Cu2SnTe3 (Imm2, no. 44) by MS-B86bl (remark: doubtful: it includes the strain energy of another functional's geometry) → E_form -0.12 eV atom⁻¹; vs lab value: Cu2SnTe3 (phase not stated): formation enthalpy = -118.7 kJ/mol, or -0.205 eV/atom (298 K, EMF)
In2Ga3Al3P8 (Pm), Ti substituting for Al (site 2 of 3), 1 in 6 by hybrid DFT (HSE06) (remark: doubtful) → calculated maximum gap around the Fermi energy 1.541 eV
Nb6C5N (P-31m), (10-10) surface, 13.8 Å film by DFT (r2SCAN) → electronic DOS in a window of about ±0.2 eV centered on the Fermi energy 0.486 states/eV per atom
Ca2MnTaO6 (P2_1/m, no. 11) by hybrid DFT (HSE06) → magnetization M 0.40 Bohr magnetons per atom
CoPt4Zn(1 1 0) surface (P4/mmm, no. 123), 7.7 Å film by TASK → electronic DOS in a window of about ±0.2 eV centered on the Fermi energy 0.697 states/eV per atom, spin polarization ratio near the Fermi energy -33.02 %, highest spin magnetic moment among all atomic sites 2.381 μ_B
Y2TeSe (P4mm), (110) surface, 11.6 Å film by vdW-DF3-opt1 → electronic DOS in a window of about ±0.2 eV centered on the Fermi energy 0.622 states/eV per atom
ordered CsCuS0.5Se0.5 (Amm2, no. 38) by HSE12s → calculated energy gap 2.95 eV
Sc4AuSeS2 (P2/m) by mBEEF → electronic DOS in a window of about ±0.4 eV centered on the Fermi energy 0.545 states/eV per atom
InAl4BAs6 (P3m1), Ti substituting for In, 1 in 4 by DFT (PBEsol) (remark: doubtful: the moment doesn't fit the electron count, so bands are partly filled on this k-mesh) → total magnetic moment per cell 0.778 μ_B, highest spin magnetic moment among all atomic sites 0.472 μ_B
ScTe3, 2D form by mBEEF → electronic DOS in a window of about ±0.4 eV centered on the Fermi energy 0.243 states/eV per atom
ordered YHfZn1.875Cd0.125 (I4mm, no. 107) by hybrid DFT (HSE06) → electronic DOS in a window of about ±0.4 eV centered on the Fermi energy 0.474 states/eV per atom
TaWSe4 (Pmma, no. 51) by r2SCAN+rVV10 → unit-cell parameter a 12.98 Å, cell parameter along the b axis 3.379 Å, lattice parameter c 5.854 Å, density 8.801 g/cc, avg. NN distance r_NN 2.547 Å, mean layer spacing 6.492 Å; vs lab value: W0.50Ta0.50Se2 (alloy, CdCl2 type, R-3m): density = 8.999 g/cm³ (powder, X-ray density)
Nb2CSb (R-3m), neutral Nb vacancy, 28-atom cell, from the pure elements by hybrid DFT (HSE06) (remark: doubtful: it includes the strain energy of another functional's geometry) → formation energy E_f 2.30 eV
TiMoCoAl (F-43m, no. 216), Mn_{Mo}, 1 in 8 by DFT (PBEsol) → energy of substitution -0.67 eV
Ca2CdAsSb(1 0 0) surface (Cmc2_1, no. 36), 6.6 Å film by hybrid DFT (HSE06) → avg. NN distance r_NN 2.803 Å, slab thickness between the outermost nuclei 5.054 Å, minimum atomic pair distance r_min 2.620 Å
ordered Sr4As0.5P2.5 (I-4, no. 82) by DFT (r2SCAN) → E_form -1.24 eV atom⁻¹
WO2 (Fm-3m, no. 225), In_{W}, 1 in 8 by DFT (r2SCAN) → electronic DOS in a window of about ±0.4 eV centered on the Fermi energy 1.061 states/eV per atom
ordered La2S0.5Se2.5 (Immm, no. 71) by B1WC → calculated maximum gap around the Fermi energy 1.463 eV, calculated electronic gap between occupied and empty levels 1.463 eV
Ti3Ru (Fm-3m), (110) surface, 4.4 Å film by r2SCAN+SOC → magnetization M 0.72 Bohr magnetons per atom
AgCuIn2S4 (I-42m), (100) surface, 14.1 Å film by hybrid DFT (HSE06) → calculated minimum direct band gap 1.295 eV
KLaGeSe4 (P2_1, no. 4), neutral Ge_{Se} (site 1 of 4), 28-atom cell by LAK → total magnetic moment per cell 2 μ_B, highest spin magnetic moment among all atomic sites 0.558 μ_B
LaBi3 (I4/mmm), (100) surface, 11.8 Å film by DFT-LDA → vacuum work function 4.05 eV
Mo3B2 (P4/mbm, no. 127), Y_{Mo} (12-fold site), 16.7% Y by DFT (PBEsol) → electronic DOS in a window of about ±0.4 eV centered on the Fermi energy 0.506 states/eV per atom
Zr3Cr8Al (P3m1, no. 156), neutral Al_{Cr} (site 1 of 4), 36-atom cell, from the pure elements by DFT (PBEsol) → formation energy E_f -0.48 eV